DFT results

LDA on r2SCAN+rVV10 geometries predicts that a free-standing (001) film of 6 cation layers cut from monoclinic (P21/c) Hf0.5Zr0.5O2 (Hf and Zr in alternate planes, 2×1 cell, bare, doped with 1 Mg for Hf and 1 O vacancy per 53 Å² cell, dopants in the outermost cation layer at the face with the lower vacuum level before doping) (remark: the same calculation in r2SCAN+rVV10 missed its lab check) has an E_seg relative to the middle of the film (negative means favorable) of -1.745 eV per Mg. PBEsol on r2SCAN+rVV10 geometries predicts that a freestanding anatase (I41/amd) TiO2 (101) slab with 6 cation layers (2×1 cell, bare, doped with 1 Mg for Ti and 1 O vacancy per 39 Å² cell, dopants in the second cation layer) (remark: the same calculation in r2SCAN+rVV10 missed its lab check) has an E_seg relative to the middle of the film (negative means favorable) of -0.089 eV per Mg. PBEsol on r2SCAN+rVV10 geometries predicts that a free-standing (100) film of 6 cation layers cut from β (C2/m) Ga2O3 (indexed on a 12.2 × 3.0 × 5.8 Å cell, 2×1 cell, bare, doped with 1 Mg for Ga and 1 interstitial H per 35 Å² cell, dopants in the outermost cation layer) (remark: the same calculation in r2SCAN+rVV10 missed its lab check) has an E_seg relative to the middle of the film (negative means favorable) of -0.353 eV per Mg.